{"compound": "α-cristobalite SiO2(101) with 4.9 single silanols per nm²", "system": "reaction O-AlMe(OiPr)* + OH → O-Al(OH)(OiPr)* + Me (ligand's substitution by a radical; following O-H* + AlMe2(OiPr) → O-AlMe(OiPr)* + CH4; the grafted Al is bonded to one O and one OH of the surface), 1.63 nm² cell", "method": "HSE06-D3(BJ)//r2SCAN+rVV10", "remark": "not checked against measurements; an electron probably moves on adsorption; the surface has already gained unpaired spins", "adsorption energy before reaction (negative if bound) [eV]": -1.64}